First-principles data

Si₂OSe₃ (P4̄n2, tetragonal) by HSE06 → calculated energy band gap 3.1 eV
In₃W₄Se₁₁ (P3̄, trigonal) by vdW-DF3-opt2 → atomic volume 24 Å^3/atom
SrRh₂P₄ (211) surface (I4/mmm, tetragonal) by r2SCAN → specific surface energy 0.8 J m-2
Cs₂CaSnI₆ (211̄) surface (P2₁/c, monoclinic) by r2SCAN+rVV10 → specific surface energy 0.2 J m-2
NaNi28Zn22Ga5 (C2/m) by r2SCAN → net spin moment 0.0 μB/atom
TiVCoHg (P4/nmm) by r2SCAN → formation energy from the elements -0.1 eV per atom
Tl₁₃Sb₅O₂ (P1̄, triclinic) by r2SCAN → rigidity modulus 8 GPa, Young's modulus 21 GPa
LiGdZn₁₄Ge₁₆As₂₄P₈ (P1, triclinic) by HSE06 → calculated energy band gap 1.3 eV
Ga₂₃Si₂As₁₂P₁₁ (P3m1, trigonal) by HSE06 → formation energy from the elements -0.4 eV per atom
Fe₂Cr₃O₁₂ (P1̄, triclinic) by r2SCAN+U+rVV10 → net spin moment 0.0 μB/atom
Zr₄Mn₃Fe₃Ni₂ (P6̄m2, hexagonal) by the RPA on formation and cohesion (on r2SCAN's orbitals) → RPA cohesive energy 4.58 eV per atom
Nb₅GaAs₂ (I4/mcm, tetragonal) by r2SCAN → formation energy from the elements -0.6 eV per atom
SrCa₃Se₄ (P3̄m1, trigonal) by r2SCAN+rVV10 → formation energy from the elements -2.3 eV per atom
PdBi₂ (001) surface (I4/mmm, tetragonal) by RPBE → adsorption energy of COOH calculated with the RPBE functional 0.57 eV, adsorption energy of HCOO calculated with the RPBE functional -0.35 eV, RPBE adsorption energy difference (COOH minus HCOO) 0.91 eV
Ag₄HgGe₂S₇ (Cc, monoclinic), neutral missing Ag atom by r2SCAN → vacancy-induced change in total magnetic moment 0.00 Bohr magnetons
CaBe₂As₂ (001) surface (I4/mmm, tetragonal) by r2SCAN+rVV10 → specific surface energy 0.7 J m-2